An O atom (bonded to 2 Ga; to 1 In and 2 Ga without the defect; 2.36 Å from the defect) at an O vacancy (charge +2; the missing O was bonded to 3 Ga; nearest metals Ga at 2.0 Å, Ga at 2.2 Å, Ga at 2.3 Å, Ga at 3.2 Å and Ga at 3.9 Å) in a-InGaO (In:Ga = 1:5) was studied in LAK on r²SCAN geometries (remark: such values missed their lab check; a learned potential made the glass), where its quadrupole coupling C_Q of ¹⁷O equals -5.71 MHz.